| crystal | system | theory | length of the new B-Ge bond in the product [Å] |
|---|---|---|---|
| Cl/Si(001)-(2×1) | reaction BH3(g) + Cl* → BH2* + HCl(g) (exchange with a surface group; the two bonds swap partners) at a surface Ge atom next to Ge, lateral cell area of 2.36 nm² | r2SCAN+rVV10 | 2.04 |